Calculated properties

At the r²SCAN+U level, LuMnO3 (space group Pnma, #62) shows a root-mean-square displacement of Lu along one axis at 298 K of 0.068 Å, a root-mean-square displacement of Mn along one axis at 298 K of 0.063 Å and a root-mean-square displacement of O along one axis at 298 K of 0.076 Å.
At the r²SCAN+rVV10 level, orthorhombic CaCl2 (space group Pnnm, #58) shows a hull distance of 10 meV per atom, a crystal binding energy relative to isolated atoms of 4.41 eV/atom and a mass density of 2.24 g/cc. As measured, CaCl2 (Pnnm) has a cohesive energy of 4.17 eV per atom (heats of formation) and a density of 2.15 g/cm³ (hydrophilite).
According to r2SCAN meta-GGA, AgBS2 (space group P2_1, #4) has an ε_s of 8.3.
At the r²SCAN+rVV10 level, Rb2Se3 (space group Cmc21) (at 300 K) shows a lattice thermal conductivity κ_L in the a direction of 0.78 W/m-K, a κ_L along b of 0.69 W/m-K and a lattice thermal conductivity along the c axis of 0.63 W/m-K.
According to r²SCAN + spin-orbit coupling, electrons in the conduction band of C12H6N4O2Zn (space group Pc, #7) (remark: The electrons are so heavy that they may hop rather than move in bands, which the calculation assumes) has an absolute Seebeck coefficient S(T = 600 K) at doping level N = 1e+18 cm⁻³ of -740 μV K⁻¹, an absolute Seebeck coefficient S(T = 600 K) at doping level N = 1e+19 cm⁻³ of -541 μV K⁻¹, an absolute Seebeck coefficient S(T = 600 K) at doping level N = 1e+20 cm⁻³ of -342 μV K⁻¹ and an absolute Seebeck coefficient S(T = 600 K) at doping level N = 1e+21 cm⁻³ of -135 μV K⁻¹.
At the r2SCAN meta-GGA level, theta-Al2O3 shows a specific heat capacity at 300 K of 0.784 kJ/(kg K).
According to r²SCAN+U and HSE06, Li3CrO4 (space group P212121) has an ε_s of 7.3.
At the r2SCAN meta-GGA level, RhSn2 (space group I4/mcm) (at 300 K) (remark: metallic, and in good metals electrons carry most of the heat; the lattice part leaves out scattering by electrons, so may be too high) shows an electronic contribution to the thermal conductivity at 300 K (Wiedemann–Franz law) of 39 W/m-K, an a-axis lattice thermal conductivity of a single 100 nm grain of 1.9 W/m-K, a phonon thermal conductivity in the b direction inside one 100 nm grain of 1.9 W/m-K and a κ_L ∥ c (within one 100 nm grain) of 2.0 W/m-K.